Simulation summary

the reaction CH3Cl* → CH3* + Cl* on Co(0001) was studied in r2SCAN+rVV10//rev-vdW-DF2 (remark: not checked against measurements), where its reaction energy with each species adsorbed separately equals -2.00 eV. an isolated slab with 5 metal-atom layers built from bulk non-polar Pbcn ZrO2 in the (100) orientation (indexing cell: 5.0 × 5.6 × 5.2 Å, adsorbates: none) was studied in r2SCAN+rVV10 (remark: not checked against measurements; the Pbcn crystal isn't quite a minimum; it may have no barrier to the lower form; only metastable), where its average bond length d_avg in cation layer 1 from the surface (mean of both sides of the slab) equals 2.061 Å, its average bond length d_avg in cation layer 2 from the surface (mean of both sides of the slab) equals 2.141 Å and its average bond length d_avg in cation layer 3 from the surface (mean of both sides of the slab) equals 2.104 Å. An In atom (bonded to 6 O; 3.35 Å from the defect) at an O vacancy holding one H (charge -1; as H on metal; the missing O was bonded to 2 In, 1 Ga and 1 Zn; nearest metals Zn at 1.6 Å, Ga at 2.2 Å, In at 2.4 Å, Ga at 3.1 Å and In at 3.3 Å) in a-InGaZnO4 was studied in HSE06 on r2SCAN geometries (remark: such values missed their lab check, which had only other elements; a learned potential made the glass; metals trap two of the electrons, and in HSE06 such forms are almost never as stable as charge +1), where its C_Q (e²qQ/h) of ¹¹⁵In equals -247 MHz. Within r2SCAN+rVV10, an isolated slab with 8 metal-atom layers built from bulk ferroelectric Pca21 Hf0.5Zr0.5O2 in the (110) orientation (polar axis: c, ordering: alternate Hf and Zr planes, adsorbate loading per face: 2 H2O per 37 Å²) (remark: not checked against measurements; sensitive to the arrangement of H) is found to have a mean metal–ligand bond distance ⟨d⟩ in metal layer 1 numbered from the termination with the higher vacuum level of 2.099 Å, a mean metal–ligand bond distance ⟨d⟩ in metal layer 2 numbered from the termination with the higher vacuum level of 2.128 Å, a mean metal–ligand bond distance ⟨d⟩ in metal layer 3 numbered from the termination with the higher vacuum level of 2.137 Å, a mean metal–ligand bond distance ⟨d⟩ in metal layer 4 numbered from the termination with the higher vacuum level of 2.137 Å, a mean metal–ligand bond distance ⟨d⟩ in metal layer 5 numbered from the termination with the higher vacuum level of 2.137 Å and a mean metal–ligand bond distance ⟨d⟩ in metal layer 6 numbered from the termination with the higher vacuum level of 2.138 Å. Within ωB97X-D3(BJ), gaseous FeCp(SiH3)(CO)2 (name: dicarbonyl(cyclopentadienyl)(silyl)iron) is found to have a length of the shortest bond between central Fe and ligand C of 1.759 Å, a longest center-to-ligand Fe–C distance of 2.095 Å, a Fe–Si distance of 2.264 Å, a C-Fe-C bond angle of 95 °, a C–Fe–Ct angle (Ct = cyclopentadienyl centroid) of 129 ° and an angle between the Fe–C and Fe–Si bonds of 85 °. an isolated neutral Cl–Ni atom pair (lowest electronic state found, head-on collision, vs. center-of-mass energy) was studied in scalar-relativistic Hartree-Fock (remark: not checked against measurements), where its turning-point distance for a collision energy of 1000 eV equals 0.4846 Å and its turning-point distance for a collision energy of 3000 eV equals 0.3247 Å. an isolated neutral Ru–Ag atom pair (lowest electronic state found, head-on collision, vs. center-of-mass energy) was studied in scalar-relativistic Hartree-Fock (remark: not checked against measurements), where its turning-point distance for a collision energy of 1 eV equals 2.248 Å, its turning-point distance for a collision energy of 3 eV equals 2.050 Å, its turning-point distance for a collision energy of 10 eV equals 1.771 Å, its turning-point distance for a collision energy of 30 eV equals 1.480 Å, its turning-point distance for a collision energy of 100 eV equals 1.172 Å and its turning-point distance for a collision energy of 300 eV equals 0.925 Å. Within rev-vdW-DF2, tmeda adsorbed on Ni/Si-terminated NiSi(010) (axes b < a < c) (tmeda: tetramethylethylenediamine) is found to have a ΔZPE of adsorption of 0.09 eV, a net atoms-in-molecules (AIM) charge of the adsorbate of -0.04 e, a ΔWF on adsorption, 1.16 nm² per adsorbate of -1.96 eV and a highest harmonic wavenumber of the adsorbate of 3030 cm^-1. A Zn atom (bonded to 4 O; 3.90 Å from the defect) at an O vacancy holding one H (charge +1; as H on metal; the missing O was bonded to 2 Ga and 2 Zn; nearest metals Ga at 1.8 Å, Ga at 2.3 Å, Zn at 2.3 Å, Zn at 2.5 Å and Zn at 3.2 Å) in amorphous In-Ga-Zn-O (In:Ga:Zn = 1:3:6) was studied in LAK on r2SCAN geometries (remark: such values missed their lab check; a learned potential made the glass), where its ⁶⁷Zn quadrupole coupling constant (C_Q) equals -33.7 MHz. Within HSE, B on Si's site next to interstitial Cu in alpha-quartz SiO2 (P3221) (charge +1, spin 1/2, about C1 symmetry, nucleus: Si with 4 O at 1.58 to 1.65 Å, 2.78 Å from the atom with the most spin) (remark: the isotropic part lacks core polarization) is found to have a ²⁹Si a_iso of 3.04 MHz and a b(²⁹Si) (A∥ = a + 2b) of 0.61 MHz. Within r²SCAN, In4 Pt1 Sr1 (No. 63) (r²SCAN geometry, a < c < b setting) is found to have a Sharvin conductance per unit area through the (111) plane of 0.462 ×10¹⁵ S/m². Within r2SCAN+rVV10, the band of the bend of OH bonded to two Al (the 3rd highest in wavenumber of 4 such; 4 modes per cell) at the reacting site after the step O-H* + O-MoF5* → (O)2MoF4* + HF (earlier: MoF6 binds at O-H and loses F as HF) on hydroxylated α-Al2O3(0001), with 15.3 bridging OH per nm² (1.4 nm² cell) (remark: not checked against measurements; the product may have lower forms) is found to have an IR band intensity per simulation cell (electric field along the surface normal) of 120 km/mol. Within ωB97M-V//r2SCAN+rVV10, the reaction [C2H2N3]* + Hf(NMe2)4 → NMe2* + [C2H2N3]Hf(NMe2)3 (Hf(NMe2)4 = tetrakis(dimethylamido)hafnium) at a full inhibitor layer of 1,2,4-triazole (bound by triazole + NH2* → C2H2N3* + NH3; 3.4 per nm²) on a-Si3N4 with 4.3 NH2/nm² and 4.3 NH/nm² (1.16 nm² periodic slab model) (remark: not checked against measurements; its edge-sharing tetrahedra may be unusually reactive; one patch of a glass that a learned potential made; the slab has a lower form) is found to have an energy of the transition state with respect to the separated reactants of 0.26 eV, a reaction barrier from the adsorbed state of 1.54 eV, a reaction energy from the separated reactants to the adsorbed products of -2.04 eV and an energy of the separated products relative to the separated reactants of -0.96 eV. rutile TiO2 with 1 Dy for Ti and 1 Ta for Ti in 8 formula units (lowest arrangement found, stress-free, space group Cm, the ideal rutile cell's axes a ≤ b) was studied in PBEsol on r2SCAN+rVV10 geometries (remark: not checked against measurements), where its average BEC of Ti along a equals 5.70 e, its average Z*_bb(Ti) equals 5.70 e, its average c-axis Born charge of titanium equals 6.85 e, its average BEC of Dy along a equals 4.37 e, its average Z*_bb(Dy) equals 4.37 e and its average c-axis Born charge of dysprosium equals 5.31 e. The reaction MoCl5 → MoCl4* + Cl* at a full inhibitor layer of imidazole (bound by imidazole → C3H3N2* + ½ H2; 5.9 per nm²), less one molecule per cell, on bare Mo(110) (1.54 nm² cell, gas at 10 Pa) was studied in transition-state theory on rev-vdW-DF2//r2SCAN+rVV10 (remark: not checked against measurements; each molecule is taken to wait as the bound ion; the adsorbed precursor is ionized, so this holds only at about one per cell; with estimated vibrations), where its log10 of the forward turnover frequency in s⁻¹ at 400 °C, neglecting the reverse reaction equals 4.1. Within ωB97M-V//PBE0-D3(BJ), the gas-phase reaction SiH3(NSi2H6) + H2O → SiH2(NSi2H6)(OH) + H2 (NSi2H6: disilylamido) (remark: not checked against measurements; the barrier from the reactants' complex may be much higher) is found to have an enthalpy of activation, ΔH‡, at T = 298 K for a single step, with separated reactants as the zero of enthalpy of 127.6 kJ/mol, a ΔG^‡ at 298 K, 1 bar for one step, referenced to isolated reactants of 173 kJ/mol, a ΔG^‡ at 500 K, 1 bar for one step, referenced to isolated reactants of 205 kJ/mol and a ΔG^‡ at 700 K, 1 bar for one step, referenced to isolated reactants of 236 kJ/mol. an isolated Mo adatom on Ta(110) whose top layer contains Ir at a fraction of 1/4 was studied in r2SCAN+rVV10 (remark: not checked against measurements; the added element's arrangement is assumed), where its adatom migration barrier for hopping in the most favorable direction equals 1.557 eV and its E_a for exchange with a surface atom equals 1.361 eV. Within RPBE on r2SCAN+rVV10 geometries, a P4mm PbTiO3(001) ferroelectric capacitor with SrO-terminated SrRuO3(001) top and bottom electrodes in short circuit (13 cation planes thick, ending in TiO2, cubic perovskite SrRuO3 strained to fit the film, abrupt single-domain model, polarity named as it started) (remark: not checked against measurements; the film lost most of its polarization as it relaxed; sensitive to spin) is found to have an out-of-plane electric field in the film (negative when opposite to the polarization) of -2.0 MV/cm. The mean line of the regular Hf atoms inside the amorphous HfO2 in a stack of HfO2 on In-terminated InAs(001) was studied in PBEsol ΔSCF on HSE06 geometries (remark: one small model of the interface), where its ΔE_B(Hf 4f) relative to HfF4(g) (solid from E_VBM of InAs, gas from E_vac) equals -8.99 eV. Within optB88-vdW//rev-vdW-DF2, CHCHC adsorbed on Ir(211) (remark: the same calculation in rev-vdW-DF2 missed its lab check) is found to have an E_f (vs. CH4(g), H2(g)) of 2.25 eV. the C atom occupying a grain-boundary interstice in hcp Ru, asymmetric 70° boundary, (10 -6 -4 1)/(8 -6 -2 -9) (position 29 in the MLIP stability order of 94 sites (most stable = 1), coverage of 0.99 solute atoms per nm²) was studied in r2SCAN + Landauer transport (remark: this method missed its lab check on pure metals' clean boundaries), where its additional specific resistance due to the solute equals 0.095 fΩ m², its RA product equals 0.854 fΩ m², its average reflection probability R for electrons incident from the (10 -6 -4 1) grain equals 54.7 %, its average reflection probability R for electrons incident from the (8 -6 -2 -9) grain equals 60.1 % and its Landauer–Büttiker conductance per unit area equals 0.6720 ×10¹⁵ S/m². the gas-phase reaction BCl2(OSiMe3) → BCl2 + OSiMe3 was studied in r2SCAN-D4//PBE0-D3(BJ) (remark: not checked against measurements), where its reaction enthalpy for bond cleavage at 298 K equals 594.6 kJ/mol. An interstitial As atom in ferroelectric lithium niobate (No. 161) was studied in DD-RSH-CAM, where its minimum As–O interatomic distance in charge state -1 equals 1.88 Å. wz-AlN:Mg,Ta with 25% Mg and 12.5% Ta as percentages of all cation sites ((0001) monodomain film, in-plane biaxial strain +1%, a single quasi-random Al30Mg12Ta6N48 configuration) was studied in LDA (remark: not checked against measurements), where its stiffness matrix element C11 equals 291 GPa, its stiffness matrix element C12 equals 127 GPa, its stiffness matrix element C13 equals 119 GPa, its stiffness matrix element C33 equals 183 GPa and its stiffness matrix element C44 equals 96 GPa. Within HSE06 on r2SCAN+rVV10 geometries, wurtzite Al0.75Sc0.25N with Ga on 16.7% of the cation sites ((0001) film at +2% biaxial strain, one quasi-random Al28Sc12Ga8N48 cell, lowest unconstrained path found for polarization reversal in 48 formula units) is found to have a calculated band gap (at the transition state) of 3.90 eV. Within r2SCAN-D4//ωB97X-D3(BJ), gaseous RhCp(CO)(NCMe) (name: (acetonitrile)(carbonyl)(cyclopentadienyl)rhodium) (remark: not checked against measurements) is found to have an IP_vert of 6.28 eV, an adiabatic ionization energy of 6.15 eV, an electron affinity (adiabatic, anion rearranged) of 0.86 eV and an anion VDE (rearranged anion structure) of 2.02 eV. the gas-phase reaction V(vinyl)4 → VH(vinyl)3 + C2H2 was studied in CCSD(T)//PBE0-D3(BJ) (remark: not checked against measurements), where its enthalpy change of the reaction at 298 K equals 159.5 kJ/mol. One HCl molecule in hydrogenated amorphous SiCN with 21 atomic percent hydrogen (simulated as Si46N32C26H28) (at the bottleneck of a single glass model, ring made of 11 Si, 5 C and 6 N, centered 1.77 Å from the nearest atom of the undeformed glass, closest gas–glass pair H–H at 1.42 Å) was studied in rev-vdW-DF2 on r2SCAN+rVV10 geometries (remark: not checked against measurements; the glass is a bond-switching model; for the intact gas, which may also react with the glass), where its gas permeation barrier, taken as the maximum insertion energy along the easiest path through the glass with respect to the free gas equals 0.90 eV. Pt(CH2CHCH2)(ad) + H(ad) → Pt(ad) + CH3CHCH2(ad) on PtSi(011) (Si termination, b < a < c) was studied in rev-vdW-DF2 (remark: this method puts whole depositions too far uphill), where its reaction energy with each species adsorbed separately equals 0.38 eV. Within HSE06 on r2SCAN geometries, a Zn atom (bonded to 4 O; 3.16 Å from the defect) at an O vacancy (charge +2; the missing O was bonded to 1 Ga and 2 Zn; nearest metals Zn at 1.9 Å, Zn at 2.1 Å, Ga at 2.6 Å, Ga at 3.1 Å and Zn at 3.2 Å) in amorphous In-Ga-Zn oxide (In:Ga:Zn = 1:1:2) (remark: such values missed their lab check; a learned potential made the glass) is found to have a ⁶⁷Zn quadrupole coupling constant (C_Q) of -27.6 MHz. Within detailed balance with unit sticking on rev-vdW-DF2, CH3CH2I on Pt(111) (remark: this method missed its lab check on binding energies) is found to have a log10 of the desorption rate constant in s⁻¹ at 200 °C of 3.9, a log10 of the desorption rate constant in s⁻¹ at 300 °C of 6.0 and a log10 of the desorption rate constant in s⁻¹ at 400 °C of 7.4. Within RPBE//r2SCAN+rVV10, the reaction HfBr2* + F* + HBr(g) → HfBr3* + HF(g) at a top Hf atom (originally bonded to 6 F) on (100) HfF4 surface (in-plane supercell area: 1.52 nm2) (remark: not checked against measurements; a state may be metastable) is found to have a reaction energy ΔE for taking up the ligand of 0.92 eV.